Na4SnSe4 (space group P-421c), (001) surface, 10.9 Å film by HSE06 hybrid DFT -> calculated energy gap 2.62 eV; vs experiment: bulk Na4SnSe4 (tetragonal): band gap 2.17 eV (single crystal)
monoclinic Zr2S3 (space group C2/m), (010) surface, 16.1 Å film by HSE06 hybrid DFT -> DOS near E_F (about ±0.2 eV) 0.334 states/eV per atom
trigonal B6N3P2As (space group P3m1), neutral missing nitrogen atom (site 2 of 3), 48-atom cell, from the pure elements by r2SCAN meta-GGA (remark: doubtful: the cell, or its vacuum, may be too small for this result) -> E_form 2.90 eV
monoclinic BaBi2S6 (space group C2/m) by GGA-PBEsol -> cell volume per atom 29.2 A^3/atom
LaYSc6 (space group P-6m2) by HSE06 hybrid DFT -> bulk modulus B 47 GPa
trigonal Sr3TaGa2O9 (space group P-3m1) by MS1 -> DOS near E_F (about ±0.4 eV) 0.448 states/eV per atom
rhombohedral LaTlSeTe (space group R3m), (11-20) surface, 6.7 Å film by DFT-LDA -> IP 4.52 eV
SrLaCu2As2 (space group P-3m1) by r²SCAN+SOC (remark: doubtful: it includes the strain energy of another functional's geometry) -> formation enthalpy -1.01 eV atom⁻¹
monoclinic InSb3STe5 (space group Cm), isolated sheet, 1 layer by r²SCAN+D3(BJ) (remark: doubtful) -> electron affinity (EA) 4.57 eV
tetragonal SrAcFeO4 (space group I4mm), neutral hydrogen in an interstitial position, 35-atom cell by HSE12 -> total spin magnetic moment of the cell 24 Bohr magnetons, maximum local spin moment 4.133 Bohr magnetons
tetragonal Li4MgZnCd2As4 (space group I-42m) by BEEF-vdW -> m_e* 0.05 mₑ
TaNi6Zn (space group P-6m2) by HISS -> DOS near E_F (about ±0.4 eV) 0.289 states/eV per atom
orthorhombic LaCoNiAs2 (space group Cmme), gallium dopant on an arsenic site (4-fold site), 1 in 12 by PET-MAD-S 1.6 (machine-learned potential) -> substitutional energy 0.89 eV
tetragonal AgHg2AlSe4 (space group I-42m), (100) surface, 6.0 Å film by HSE06 hybrid DFT -> avg. NN distance r_NN 2.432 Å, height difference between the highest and lowest nuclei in the film 6.563 Å, smallest interatomic separation 2.375 Å
Cu3Au-type CrPt3 by v2-sregTM -> DOS near E_F (about ±0.4 eV) 1.038 states/eV per atom, electron spin polarization in an energy window around E_F 54.82 %, maximum local spin moment 2.761 Bohr magnetons; vs experiment: ordered moment 2.22 μB (for Cr, 300 K, ordered alloy)
PrCo2B2 (space group I4/mmm), (101) surface, 6.6 Å film by GGA-PBEsol -> DOS near E_F (about ±0.2 eV) 1.938 states/eV per atom, electron spin polarization in an energy window around E_F 68.36 %, maximum local spin moment 1.845 Bohr magnetons
Bi12As4SbS23 (space group Cm) by GGA-PBEsol -> lattice constant a 19.30 Å, lattice parameter b 10.68 Å, c-axis lattice parameter 13.64 Å
monoclinic CdSnGe2O6 (space group C2/c), (001) surface, 7.9 Å film by HISS (remark: doubtful: it includes the strain energy of another functional's geometry) -> surface energy γ 0.94 J/m2
cubic NaNbRhIn (space group F-43m) by DFT-LDA (remark: doubtful) -> m_h* (harmonic average over directions) 0.344 mₑ
tetragonal Mg4AgIn5 (space group P4/mmm) by r²SCAN+SOC -> DOS near E_F (about ±0.2 eV) 0.319 states/eV per atom
trigonal VWTaC3 (space group P3m1), (11-20) surface, 9.2 Å film by rev-vdW-DF2 (remark: doubtful: it includes the strain energy of another functional's geometry) -> surface energy γ 3.17 J/m2
rhombohedral titanium(II) chloride (space group R3m), isolated sheet, 4 layers by r²SCAN+D3(BJ) -> avg. NN distance r_NN 2.451 Å, thickness excluding van der Waals radii 21.88 Å, mean interlayer spacing ⟨d⟩ 6.239 Å
tetragonal LaSnO (space group P4/nmm) by r2SCAN meta-GGA -> cell volume per atom 23.5 A^3/atom
YIrInGa4 (space group P4/mmm) by HSE12s -> DOS near E_F (about ±0.4 eV) 0.245 states/eV per atom